Calculated properties

CaLaMg (space group I4mm)
functional: r²SCAN
volume: 34.7 Å³/atom